Calculated properties

compound, case, method, remark, "mean formation energy per adsorbate (0.8 per nm², against F2(g)) [eV]", "mean formation energy per adsorbate (2.4 per nm², against F2(g)) [eV]", "mean formation energy per adsorbate (5.6 per nm², against F2(g)) [eV]", "mean formation energy per adsorbate (8.0 per nm², against F2(g)) [eV]", "mean formation energy per adsorbate (15.2 per nm², against F2(g)) [eV]"
"adsorbed layer of atomic fluorine on MoSi2(110) (tetragonal phase, Mo/Si-terminated)", slab cell with a surface area of 1.25 nm², rev-vdW-DF2, not checked against measurements, -3.72, -3.69, -3.63, -3.58, -3.26